Simulation summary

## unsupported (010) nanosheet comprising 6 cationic layers of orthorhombic Pca21-HfO2, polar c axis, 2 NH substituting for O per face in a 26 Å² surface cell
r2SCAN+rVV10 results
remark: not checked against measurements
polar displacement at the film centre normalised to bulk, projected on the bulk polarisation direction: 113 %
in-plane polar displacement of cations relative to anions at the film centre (magnitude): 0.326 Å

## unsupported (011) nanosheet comprising 8 cationic layers of orthorhombic Pca21-Hf0.5Zr0.5O2, polarized along c, alternating planes of hafnium and zirconium, 1 oxygen per 37 Å² of each face exchanged one-to-one for NH
r2SCAN+rVV10 results
remark: not checked against measurements; it may have no barrier to the lower form; only metastable
polar displacement at the film centre normalised to bulk, projected on the bulk polarisation direction: 51 %
in-plane polar displacement of cations relative to anions at the film centre (magnitude): 0.149 Å
polar displacement of cations relative to anions at the film center, toward the positive surface: 0.061 Å